CH₂CCHCCH* on Mo(111)
functional: rev-vdW-DF2
d_min(C–Mo), adsorbate C to surface Mo: 2.07 angstrom
d_min(H–Mo), adsorbate H to surface Mo: 2.13 angstrom
d_max(C-H) within the adsorbate: 1.14 angstrom
longest C–C bond in the adsorbed species: 1.51 angstrom

CoSi2 (Fm-3m), free-standing 0.75 nm thick (110) film, 4 atomic layers, with 5 F atoms/nm² adsorbed in an ordered layer on the top face, 300 K, current along [001]
functional: PBEsol on rescaled r2SCAN geometries
remark: not checked against measurements
ballistic-limit G/W: 3.31 G₀/nm
ballistic conductance per unit area: 0.341 ×10¹⁵ S/m²
per-area ballistic conductance ratio (G/A)/(G/A)_bulk: 0.423
conductivity ratio σ/σ_bulk assuming equal, constant relaxation times: 0.145
ballistic conductance relative to the clean film along the same crystal direction: 0.508